DFT results

formula; system; method; remark; energy relative to bulk rutile (P42/mnm) [meV per cation]; energy of the parent bulk crystal relative to bulk rutile (P42/mnm) [meV per cation]
anatase TiO2 (100) (bulk I41/amd, free-standing slab, 9 cation layers); bare; r2SCAN+rVV10; "not checked against measurements; these methods wrongly put other TiO2 phases below rutile"; 242.4; -4.3